- amorphous InGaZnO_x (In/Ga/Zn molar ratio 1/3/2), Zn atom (bonded to 5 O; 3.79 Å from the defect) at an O vacancy holding one H (charge -1; as H on metal; the missing O was bonded to 2 In, 1 Ga and 1 Zn; nearest metals Ga at 2.1 Å, In at 2.2 Å, Zn at 2.2 Å, In at 2.4 Å and Zn at 3.2 Å): r²SCAN (remark: not checked against measurements; a learned potential made the glass; it may ionize in a larger cell; metals trap two of the electrons, and in HSE06 such forms are almost never as stable as charge +1; without the cell's charged background, about 0.2 eV higher per unit of positive charge; with the core hole its sign may differ) Zn 1s XPS binding energy shift (initial-state approximation) referenced to the mean of all Zn sites in the defect-free film 0.12 eV, initial-state ΔBE(Zn 1s) vs. the same atom without the defect -0.02 eV
- 5-atom Mg nanocluster on adsorbate-free beta-Si3N4(0001), lowest-energy structure found, unreacted with the surface: r²SCAN+rVV10 (remark: this method missed its lab check; an atom lies within the surface; the intact adatom is only metastable; the surface is metastable, as it has a lower form; the flat form isn't level) single-atom removal energy, referenced to an isolated adatom on the surface -1.24 eV
- amorphous Ga2O3, O atom (bonded to 3 Ga; 3.62 Å from the defect) at interstitial H (charge -1; as a hydroxyl; nearest metals Ga at 2.3 Å, Ga at 2.5 Å, Ga at 2.7 Å, Ga at 2.8 Å and Ga at 3.0 Å): r²SCAN (remark: not checked against measurements; a learned potential made the glass; metals trap two of the electrons; includes a lasting rearrangement of the glass; without the cell's charged background, about 0.2 eV higher per unit of positive charge; with the core hole its sign may differ) O 1s XPS binding energy shift (initial-state approximation) referenced to the mean of all O sites in the defect-free film -0.28 eV, initial-state ΔBE(O 1s) vs. the same atom without the defect -0.25 eV
- amorphous InGaZnO_x (In/Ga/Zn molar ratio 1/2/1), O atom (bonded to 1 In and 2 Ga at 1.82 to 2.10 Å), pristine, quenched model 6: r²SCAN with semicore states (remark: such values missed their lab check; a learned potential made the glass) C_Q (e²qQ/h) of ¹⁷O 5.60 MHz
- TaSi2(10-12) surface reaction SiI2* → SiI* + I* (Si-terminated slab, 15.7 at./nm² of preadsorbed Si), supercell area of 1.53 nm²: r²SCAN+rVV10//rev-vdW-DF2 (remark: not checked against measurements; the surface itself rearranges; the layer rearranges into a lower form than its reference; the layer is metastable) energy of reaction with all species adsorbed separately -0.42 eV
- WO2Cl2 adsorbed on the I-precovered (5.6 nm⁻²), Si-terminated (112) surface of tetragonal WSi2, supercell area of 1.24 nm²: RPBE//rev-vdW-DF2 (remark: the same calculation in rev-vdW-DF2 missed its lab check on clean surfaces; the surface itself rearranges; the layer rearranges into a lower form than its reference; an adsorbed state may be short-lived; it may split as it lands; may include a further rebuilding of the surface) coverage-induced change in adsorption energy from the clean surface (positive if weaker) 2.91 eV
- subsurface O_i at the Al-terminated γ-TiAl(110) surface, indices of the four-atom cell, the most weakly bound atom of an adsorbed layer of 10.2 O atoms/nm² (7 per cell), with the others left on the surface, most stable site 2.15 to 5 Å deep: r²SCAN+rVV10 on rescaled rev-vdW-DF2 geometries (remark: the same calculation in rev-vdW-DF2 missed its lab check on pure metals; the slab may have a lower magnetic state) energy relative to adsorbed O 0.69 eV
- c-BN, Cr incorporated on the B sublattice, charge -1, spin 2, about Cs symmetry, nucleus: Cr with 4 N at 1.84 to 1.87 Å, part of the defect and with the most spin: HSE06 (remark: transition-metal guests' couplings missed their lab check; the orbital term is left out, and may be large) A_iso(⁵³Cr) 15.7 MHz, b(⁵³Cr) (hyperfine convention A∥ = a_iso + 2b) 6.75 MHz
- Si–O bond cleavage in SiH3-OH by H2O in the aqueous phase, in neat water with 3 additional explicit waters, associative route: r²SCAN-D4/SMD//B3LYP-D4 (remark: this method missed its lab check; the change with temperature is unreliable) log10(k_Eyring/s⁻¹) per bond at 80 °C in pure water -0.1, log10(k_Eyring/s⁻¹) per bond at 160 °C in pure water 0.9
- the reaction SiH3Cl* → SiH3* + Cl* on Si-terminated IrSi(011) (axes b < a < c) precovered with 7.6 Si per nm², 1.57 nm² cell: optB88-vdW//rev-vdW-DF2 (remark: the same calculation in rev-vdW-DF2 missed its lab check on clean surfaces' barriers) activation energy from the adsorbed reactant 0.58 eV, transition-state energy relative to the gas-phase reactant 0.12 eV
- Al(CH3)3* → Al(CH3)2* + CH3* on CH2CHCH2-precovered (3.3 nm⁻²) Al/Co-terminated CoAl(110), supercell area of 0.91 nm²: RPBE//rev-vdW-DF2 (remark: only an estimate, as no saddle converged; DFT didn't follow the whole path; the clean surface's value is doubtful) transition-state destabilization relative to the clean surface, both energies referenced to the gas (positive = less stable) 1.38 eV
- unsupported (010) nanosheet comprising 6 cationic layers of orthorhombic Pca21-Hf0.5Zr0.5O2, polar c axis, layer-by-layer Hf/Zr ordering, 2 adsorbed HCl per face per 27 Å² surface unit cell: HSE06 on r²SCAN+rVV10 geometries (remark: not checked against measurements; the bare film is only metastable; sensitive to the arrangement of H) IE shift vs. bare film (from bulk Ev, avg. of both faces) 1.05 eV
- alpha-Al2O3, complex of Ge incorporated on the Al sublattice and Zn incorporated on the Al sublattice, charge -1, spin 1/2, about C3 symmetry, nucleus: O with 4 Al at 1.83 to 2.00 Å, 4.24 Å from the atom with the most spin, mean of 3 alike: PBEsol on HSE06 geometries (remark: this charge is never the stable one) Fermi contact hyperfine coupling a_iso of ¹⁷O -7.94 MHz, anisotropic ¹⁷O hyperfine coupling constant b (A∥ = a + 2b) -0.86 MHz, ¹⁷O nuclear quadrupole coupling e²Qq/h 2.04 MHz, spin-up minus spin-down electron count in the atom's Voronoi cell 0.006 electrons
- C (space group Fd-3m), Li on a lattice site, μ_tot(q = 0) = 3 μB, μ_tot(q = -1) = 2 μB: HISS (remark: the spin is unsure; a lower electronic state was found; such values missed their lab check) energy released on relaxing charge state 0 from the equilibrium geometry of charge state -1 to its own 0.25 eV, Huang–Rhys factor S for relaxation in charge state 0 from the geometry of charge state -1 3.7, effective vibrational energy ħΩ of the charge 0 state along the 0/-1 configuration coordinate 67 meV, energy released on relaxing charge state -1 from the equilibrium geometry of charge state 0 to its own 0.32 eV, Huang–Rhys factor S for relaxation in charge state -1 from the geometry of charge state 0 5.1, effective vibrational energy ħΩ of the charge -1 state along the 0/-1 configuration coordinate 63 meV
- non-crystalline Ga-Zn oxide of metal composition Ga:Zn = 2:1, O atom (bonded to 1 Ga and 2 Zn at 1.83 to 2.00 Å), pristine, quenched model 4: LAK on r²SCAN geometries (remark: such values missed their lab check; a learned potential made the glass) C_Q (e²qQ/h) of ¹⁷O -3.48 MHz
- interstitial hydrogen close to the interface of o-HfO2(100) with amorphous Al2O3, 6.3 Å on the HfO2 (orthorhombic) side of interface 2, bonded to 1 oxygen at charge +1 but to 2 hafnium at charge -1: TASK (remark: one site in one model; its depth differs with its charge; the same calculation in HSE06 missed its lab check) defect charge transition energy (+1/-1) above the valence band edge of orthorhombic HfO2 3.54 eV